DFT results

| Formula | Symmetry | Case | Method | Remark | Result |
|---|---|---|---|---|---|
| zinc-blende SiGe | F4̄3m, #216 | pair made of a substitutional phosphorus impurity at the germanium site and a substitutional antimony impurity at the silicon site, ordered alloy, lowest-energy configuration for each charge state | DD-r2SCAN | not checked against measurements | lowest principal elastic dipole moment at charge 0 (positive sign: defect expands the lattice) 1.5 eV; second-largest principal component of the elastic dipole tensor for charge state 0 (positive if the defect expands the lattice) 1.5 eV; P_1 in the 0 charge state (elastic dipole principal values ordered P_1 ≥ P_2 ≥ P_3, positive for dilatation of the crystal) 12.6 eV |
| the gas-phase dissociative ionization e⁻ + SeH(iPr) → SeH + iPr⁺ + 2 e⁻ | - | - | PBE0-D3(BJ)//ωB97X-D3(BJ) | not checked against measurements | 0 K thermochemical limit for the reaction 9.87 eV |
| ε-TiH₂ | - | - | optB88-vdW//rev-vdW-DF2 | not checked against measurements | Gibbs free energy of formation at 200 °C from solid Ti and H₂ gas at 1 bar (harmonic approximation) -0.266 eV per atom; Gibbs free energy of formation at 300 °C from solid Ti and H₂ gas at 1 bar (harmonic approximation) -0.216 eV per atom; Gibbs free energy of formation at 400 °C from solid Ti and H₂ gas at 1 bar (harmonic approximation) -0.166 eV per atom |
| amorphous InGaZnO4 of low density (5.24 g/cm³) | - | O atom (bonded to 1 In, 1 Ga and 1 Zn; 3.17 Å from the defect) at interstitial H (charge -1; as H on metal; nearest metals Ga at 1.5 Å, Ga at 2.8 Å, Zn at 3.0 Å, Ga at 3.1 Å and Zn at 3.7 Å) | HSE06 on r2SCAN geometries | such values missed their lab check; a learned potential made the glass; usually not the lowest form at this charge | ¹⁷O quadrupole coupling constant (C_Q) 4.49 MHz |